PdNiSi2 (P21/m) / PET-MAD-S 1.6 (machine-learned potential) / volume: 13.4 Å³/atom
ZrPCl (P-4m2), at 2 GPa / LDA (remark: doubtful: the gap is so narrow that the bands may be inverted) / hole mass (harmonic mean over directions): 0.871 m_e